Calculated properties

An Ag interstitial in monoclinic HfO2 (charge +2, spin 1/2, about Ci symmetry, nucleus: O with 3 Hf at 2.02 to 2.13 Å, 4.68 Å from the atom with the most spin, mean of 2 alike) was studied in HSE06, where its isotropic hyperfine interaction with the oxygen-17 nucleus equals -1.52 MHz, its ¹⁷O dipolar hyperfine coupling T (A∥ = a_iso + 2T) equals -1.09 MHz, its e²qQ/h for ¹⁷O equals -0.81 MHz, its asymmetry parameter of the electric-field-gradient (EFG) tensor equals 0.64, its Voronoi spin population of the atom equals 0.006 electrons and its p contribution to the site's PAW-sphere spin magnetisation equals 0.005 electrons.
Within PBEsol on HSE06 geometries, Si on Al's site next to Zr on Al's site in alpha-Al2O3 [R-3c] (charge -1, spin 1/2, about C1 symmetry, nucleus: O with 2 Al at 1.71 to 1.75 Å and 1 Zr at 2.11 Å, 2.11 Å from the atom with the most spin) (remark: this charge is never the stable one) is found to have an isotropic hyperfine interaction with the oxygen-17 nucleus of -7.98 MHz, a ¹⁷O dipolar hyperfine coupling T (A∥ = a_iso + 2T) of -6.46 MHz, an e²qQ/h for ¹⁷O of -2.83 MHz and a Voronoi spin population of the atom of 0.067 electrons.